Simulation summary

When Ga on Hf's site next to N on O's site in HfZrO4 (space group Pc) (polar orthorhombic phase, Hf and Zr in alternate (001) planes, charge +3, spin 1/2, on the O site with 1 Hf and 2 Zr at a mean 2.11 Å, about C1 symmetry, nucleus: Zr with 7 O at 2.03 to 2.36 Å, 3.31 Å from the atom with the most spin) is calculated with hybrid DFT (HSE06) (remark: the isotropic part is numerically unsure by about 3 MHz; the isotropic part lacks core polarization), the zirconium-91 principal hyperfine coupling (smallest in magnitude) is -10.3 MHz, the intermediate-magnitude principal value of the ⁹¹Zr hyperfine tensor is -10.6 MHz and the ⁹¹Zr principal hyperfine coupling constant of largest magnitude is -16.3 MHz.
When Co on Zn's site in wurtzite ZnO (space group P63mc) (neutral, 3 unpaired electrons, 1e20 defects/cm³, averaged over directions) is calculated with PBEsol (partly with r²SCAN force constants) + T-matrix and Boltzmann transport (remark: the same calculation in r2SCAN missed its lab check; leaves out scattering by the defect's spin or reorientation; the change in the bonds probably reaches beyond the atoms calculated; sensitive to a small gap between the defect's levels), the phonon heat conductivity at a temperature of 200 K is 76.1 W/mK, the phonon heat conductivity at a temperature of 400 K is 31.2 W/mK and the phonon heat conductivity at a temperature of 600 K is 18.5 W/mK.
We ran HSE06 ΔSCF on r²SCAN+rVV10 geometries on a C atom (in C4H10Ga; bonded to 2 H, C and Ga; C-C 1.53 Å, C-Ga 1.96 Å) of reacted GaEt3 (split into C4H10Ga (on O) and C2H5 (on Ga)) on pristine β-Ga2O3(010) (coverage 0.73 × 10¹⁴ cm⁻²) (remark: not checked against measurements; the surface is metastable, as it has a lower form; other products may be lower) and found that its C 1s CLS relative to C bonded to 2 H, C and Ga in gas-phase TEGa is 0.10 eV.
When monoclinic (P21/c) ZrO2 with Ga on 6.25% of the cation sites and compensating vacancies on 1.56% of the O sites (clamped to the polar phase's (001) plane at 0% biaxial strain, in its own lowest orientation, one quasi-random Zr30Ga2O63 cell) is calculated with DFT-LDA (remark: not checked against measurements), the total energy difference with respect to the Pca2_1 ferroelectric film is -24.9 meV per formula unit.